DFT results

[r2SCAN] m-hafnium(IV) oxide, complex of a tin-on-hafnium substitution and a fluorine-on-oxygen substitution: lowest obtained energy ΔE_min at 4.87 Å defect spacing and charge +1, measured from the closest-pair configuration = 0.09 eV, lowest obtained energy ΔE_min at 4.98 Å defect spacing and charge +1, measured from the closest-pair configuration = 0.10 eV